According to HSE06, trigonal ScGaN$_2$ [P3m1] (-3% uniaxial strain along [1-100]) has a calculated smallest direct gap of 3.449 eV, an energy relative to the unstrained cell of 7.024 meV/atom and a uniaxial stress, positive in tension of -5.736 GPa.
According to PBEsol, Na2InSbIBr5 [P1] has a static dielectric constant of 19.9.
At the HSE06 level, tetragonal CoAuSn$_4$ [P4/mmm] shows a density of states within about 0.2 eV of the Fermi level of 0.430 states/eV per atom.
At the rVV10 level, monoclinic Ge$_2$TiF$_8$ [C2/m] (remark: without LO-TO splitting) shows a highest zone-center phonon of 576 cm⁻¹.
At the r²SCAN level, orthorhombic ScNiC$_2$ [Amm2] shows a volume of 10.6 Å³ per atom.
According to r²SCAN, orthorhombic TiWSi$_2$ [Pmn2$_1$] has a density of 8.291 g/cm³, a mean distance to the nearest neighbour of 2.509 Å, a lattice constant a of 3.980 Å, a lattice constant b of 6.021 Å, a lattice constant c of 4.812 Å and a mean distance from the W site to its 7 nearest neighbours of 2.545 Å.
At the r²SCAN level, triclinic AlIn$_3$N$_2$PAs [P1] (-1% uniaxial strain along [001]) shows a volume of 18.9 Å³ per atom.
According to PET-OMat-S (machine-learned potential), orthorhombic InGa$_5$P$_6$ [Pmm2] has a volume of 21.7 Å³ per atom.
At the MACE-MPA-0 (machine-learned potential) level, rhombohedral CsInS$_2$ [R$\bar{3}$m] shows a bulk modulus of 44 GPa.
According to HSE06, rhombohedral Mg$_2$Cd$_2$HgTe$_5$ [R3m] (-3.6% biaxial strain in the (0001) plane) has a strain normal to the (0001) plane of 2.929 %.
At the LDA level, hexagonal PtIn [P6$_3$/mmc] shows a volume of 19.3 Å³ per atom.
At the MS2 level, CaMgAl [Imma] shows a formation energy of -0.19 eV per atom.